At the DFT-r2SCAN level, intermetallic Mg6Rh5Ag in No. 65 shows a states at the Fermi level of 0.39 per eV per atom.
According to DFT-r2SCAN, Sr5InSi2 (strontium indium silicide) in No. 140 has a states at the Fermi level of 0.37 per eV per atom.
According to DFT-r2SCAN, ordered Zn7Ga0.5Al0.5 in No. 123 has a states at the Fermi level of 0.31 per eV per atom.
At the DFT-r2SCAN level, intermetallic RuRhPt2 in No. 8 shows a states at the Fermi level of 1.03 per eV per atom.